First-principles data

1. SrAg2ZrF8 in Pmmm: r2SCAN zz component of the Ag electric-field-gradient tensor in its principal axis system 4.30 ×10²¹ V/m², EFG asymmetry parameter η at the Ag site 0.39, zz component of the Sr electric-field-gradient tensor in its principal axis system 6.88 ×10²¹ V/m², EFG asymmetry parameter η at the Sr site 0.92, unsigned quadrupole coupling constant (QCC) of Sr 50.7 MHz, maximum strontium nuclear quadrupole resonance (NQR) frequency 7.85 MHz
2. CaCuSi3 in I4mm: r2SCAN zz component of the Ca electric-field-gradient tensor in its principal axis system 0.69 ×10²¹ V/m², EFG asymmetry parameter η at the Ca site 0.00, unsigned quadrupole coupling constant (QCC) of Ca 0.685 MHz, maximum calcium nuclear quadrupole resonance (NQR) frequency 0.147 MHz, zz component of the Cu electric-field-gradient tensor in its principal axis system -1.93 ×10²¹ V/m², EFG asymmetry parameter η at the Cu site 0.00
3. ZrNb2Ru5B2 in Cmmm: r2SCAN zz component of the Zr electric-field-gradient tensor in its principal axis system 2.88 ×10²¹ V/m², EFG asymmetry parameter η at the Zr site 0.96, unsigned quadrupole coupling constant (QCC) of Zr 12.3 MHz, maximum zirconium nuclear quadrupole resonance (NQR) frequency 3.26 MHz
4. Cs3RuO3 in Cmcm: r2SCAN+rVV10 zz component of the Ru electric-field-gradient tensor in its principal axis system -19.2 ×10²¹ V/m², EFG asymmetry parameter η at the Ru site 0.41, unsigned quadrupole coupling constant (QCC) of Ru 214 MHz, maximum ruthenium nuclear quadrupole resonance (NQR) frequency 62.2 MHz
5. C10H10Cl2N6O2Zn in P21/m: r2SCAN+rVV10 zz component of the Zn electric-field-gradient tensor in its principal axis system -4.52 ×10²¹ V/m², EFG asymmetry parameter η at the Zn site 0.02, unsigned quadrupole coupling constant (QCC) of Zn 13.3 MHz, maximum zinc nuclear quadrupole resonance (NQR) frequency 4.00 MHz, zz component of the O electric-field-gradient tensor in its principal axis system -13.8 ×10²¹ V/m², EFG asymmetry parameter η at the O site 0.45
6. C8H8FNO in Cc: r2SCAN+rVV10 zz component of the O electric-field-gradient tensor in its principal axis system -15.0 ×10²¹ V/m², EFG asymmetry parameter η at the O site 0.33, unsigned quadrupole coupling constant (QCC) of O 9.30 MHz, maximum oxygen nuclear quadrupole resonance (NQR) frequency 2.73 MHz, zz component of the N electric-field-gradient tensor in its principal axis system -6.11 ×10²¹ V/m², EFG asymmetry parameter η at the N site 0.54
7. Fe3GeN in P-4m2: r2SCAN zz component of the Ge electric-field-gradient tensor in its principal axis system 0.55 ×10²¹ V/m², EFG asymmetry parameter η at the Ge site 0.00, unsigned quadrupole coupling constant (QCC) of Ge 2.62 MHz, maximum germanium nuclear quadrupole resonance (NQR) frequency 0.436 MHz, zz component of the N electric-field-gradient tensor in its principal axis system -0.09 ×10²¹ V/m², EFG asymmetry parameter η at the N site 0.00
8. lanthanum copper oxyselenide in P4/nmm: r2SCAN zz component of the Se electric-field-gradient tensor in its principal axis system -0.55 ×10²¹ V/m², EFG asymmetry parameter η at the Se site 0.00
9. ZrP2S6 in P4_2/m: r2SCAN zz component of the Zr electric-field-gradient tensor in its principal axis system 7.23 ×10²¹ V/m², EFG asymmetry parameter η at the Zr site 0.00, unsigned quadrupole coupling constant (QCC) of Zr 30.8 MHz, maximum zirconium nuclear quadrupole resonance (NQR) frequency 9.23 MHz, zz component of the P electric-field-gradient tensor in its principal axis system 1.22 ×10²¹ V/m², EFG asymmetry parameter η at the P site 0.20
10. K3YI6 in R-3: r2SCAN+rVV10 zz component of the Y electric-field-gradient tensor in its principal axis system 0.065 ×10²¹ V/m², EFG asymmetry parameter η at the Y site 0.00, zz component of the I electric-field-gradient tensor in its principal axis system 14.7 ×10²¹ V/m², EFG asymmetry parameter η at the I site 0.08, unsigned quadrupole coupling constant (QCC) of I 244 MHz, maximum iodine nuclear quadrupole resonance (NQR) frequency 73.2 MHz
11. Nd2ONBr in P3m1: r2SCAN zz component of the O electric-field-gradient tensor in its principal axis system -0.65 ×10²¹ V/m², EFG asymmetry parameter η at the O site 0.00, unsigned quadrupole coupling constant (QCC) of O 0.402 MHz, maximum oxygen nuclear quadrupole resonance (NQR) frequency 0.121 MHz, zz component of the N electric-field-gradient tensor in its principal axis system -0.90 ×10²¹ V/m², EFG asymmetry parameter η at the N site 0.00
12. Ra2ScWO6 in R-3m: r2SCAN+U zz component of the Ra electric-field-gradient tensor in its principal axis system -6.53 ×10²¹ V/m², EFG asymmetry parameter η at the Ra site 0.00, zz component of the Sc electric-field-gradient tensor in its principal axis system -0.25 ×10²¹ V/m², EFG asymmetry parameter η at the Sc site 0.07, unsigned quadrupole coupling constant (QCC) of Sc 1.31 MHz, maximum scandium nuclear quadrupole resonance (NQR) frequency 0.281 MHz
13. Y2PdGa in P2_1/m: r2SCAN zz component of the Pd electric-field-gradient tensor in its principal axis system 10.5 ×10²¹ V/m², EFG asymmetry parameter η at the Pd site 0.44, unsigned quadrupole coupling constant (QCC) of Pd 168 MHz, maximum palladium nuclear quadrupole resonance (NQR) frequency 48.6 MHz, zz component of the Ga electric-field-gradient tensor in its principal axis system 5.29 ×10²¹ V/m², EFG asymmetry parameter η at the Ga site 0.59
14. Y6BiP2Se3 in C2/m: r2SCAN+rVV10 zz component of the Bi electric-field-gradient tensor in its principal axis system 3.62 ×10²¹ V/m², EFG asymmetry parameter η at the Bi site 0.05, unsigned quadrupole coupling constant (QCC) of Bi 36.9 MHz, maximum bismuth nuclear quadrupole resonance (NQR) frequency 6.15 MHz, zz component of the P electric-field-gradient tensor in its principal axis system 0.58 ×10²¹ V/m², EFG asymmetry parameter η at the P site 0.86
15. Yb7Ni4InGe12 in P4/m: r2SCAN zz component of the Ni electric-field-gradient tensor in its principal axis system -2.78 ×10²¹ V/m², EFG asymmetry parameter η at the Ni site 0.43, unsigned quadrupole coupling constant (QCC) of Ni 10.9 MHz, maximum nickel nuclear quadrupole resonance (NQR) frequency 5.61 MHz, zz component of the In electric-field-gradient tensor in its principal axis system -9.09 ×10²¹ V/m², EFG asymmetry parameter η at the In site 0.00
16. Na2CaPbCl6 in R3: r2SCAN+rVV10 zz component of the Ca electric-field-gradient tensor in its principal axis system 0.29 ×10²¹ V/m², EFG asymmetry parameter η at the Ca site 0.00, unsigned quadrupole coupling constant (QCC) of Ca 0.287 MHz, maximum calcium nuclear quadrupole resonance (NQR) frequency 0.061 MHz, zz component of the Pb electric-field-gradient tensor in its principal axis system 3.59 ×10²¹ V/m², EFG asymmetry parameter η at the Pb site 0.00
17. Mg4In5Al in P4/m: r2SCAN zz component of the Mg electric-field-gradient tensor in its principal axis system 0.20 ×10²¹ V/m², EFG asymmetry parameter η at the Mg site 0.83, unsigned quadrupole coupling constant (QCC) of Mg 0.962 MHz, maximum magnesium nuclear quadrupole resonance (NQR) frequency 0.262 MHz, zz component of the Al electric-field-gradient tensor in its principal axis system -0.76 ×10²¹ V/m², EFG asymmetry parameter η at the Al site 0.00
18. BaAg2HfS4 in I222: r2SCAN+rVV10 zz component of the Ag electric-field-gradient tensor in its principal axis system -14.7 ×10²¹ V/m², EFG asymmetry parameter η at the Ag site 0.37, zz component of the Ba electric-field-gradient tensor in its principal axis system -3.75 ×10²¹ V/m², EFG asymmetry parameter η at the Ba site 0.81, unsigned quadrupole coupling constant (QCC) of Ba 21.4 MHz, maximum barium nuclear quadrupole resonance (NQR) frequency 11.8 MHz
19. KSnCl2F in P21/m: r2SCAN+rVV10 zz component of the K electric-field-gradient tensor in its principal axis system 0.61 ×10²¹ V/m², EFG asymmetry parameter η at the K site 0.13, unsigned quadrupole coupling constant (QCC) of K 0.896 MHz, maximum potassium nuclear quadrupole resonance (NQR) frequency 0.449 MHz, zz component of the Sn electric-field-gradient tensor in its principal axis system -18.8 ×10²¹ V/m², EFG asymmetry parameter η at the Sn site 0.18
20. Cs2OsO5 in Fmm2: r2SCAN+rVV10 zz component of the Cs electric-field-gradient tensor in its principal axis system -3.99 ×10²¹ V/m², EFG asymmetry parameter η at the Cs site 0.01, unsigned quadrupole coupling constant (QCC) of Cs 0.331 MHz, maximum cesium nuclear quadrupole resonance (NQR) frequency 0.071 MHz
21. ThNbN3 in Cmcm: r2SCAN zz component of the Th electric-field-gradient tensor in its principal axis system 9.98 ×10²¹ V/m², EFG asymmetry parameter η at the Th site 0.72, unsigned quadrupole coupling constant (QCC) of Th 750 MHz, maximum thorium nuclear quadrupole resonance (NQR) frequency 208 MHz, zz component of the Nb electric-field-gradient tensor in its principal axis system -13.1 ×10²¹ V/m², EFG asymmetry parameter η at the Nb site 0.13
22. Rb2PuBr6 in P2_1/c: r2SCAN+U zz component of the Rb electric-field-gradient tensor in its principal axis system 1.08 ×10²¹ V/m², EFG asymmetry parameter η at the Rb site 0.70, unsigned quadrupole coupling constant (QCC) of Rb 3.50 MHz, maximum rubidium nuclear quadrupole resonance (NQR) frequency 1.89 MHz
23. Ba2Ag3Ga5 in Ibam: r2SCAN zz component of the Ba electric-field-gradient tensor in its principal axis system 2.12 ×10²¹ V/m², EFG asymmetry parameter η at the Ba site 0.57, unsigned quadrupole coupling constant (QCC) of Ba 12.1 MHz, maximum barium nuclear quadrupole resonance (NQR) frequency 6.36 MHz
24. Hf3SiC2 in P6_3/mmc: r2SCAN zz component of the Si electric-field-gradient tensor in its principal axis system -7.94 ×10²¹ V/m², EFG asymmetry parameter η at the Si site 0.00, zz component of the C electric-field-gradient tensor in its principal axis system 0.31 ×10²¹ V/m², EFG asymmetry parameter η at the C site 0.00